Simulation summary

NaCu₄S₃O in No. 156 by SCAN (remark: doubtful: it includes the strain energy of another functional's geometry) -> energy of mixing from NaCu4S4 and NaCu4O4 in the P-3m1 structure 31.95 meV/atom
Ge₃SiO₈ in No. 5 by r2SCAN -> volume 15 Å³ per atom
indium gallium telluride (InGa₃Te₄) in No. 121 by MACE-MPA-0 (machine-learned potential) -> volume 30 Å³ per atom
cobalt nickel silicide (Co₂NiSi₆) in No. 164, (10-10) facet, 9.8 Å film by PBE -> mean distance to the nearest neighbour 2.298 Å, distance between the film's outermost nuclei 8.682 Å, shortest distance between two atoms 2.278 Å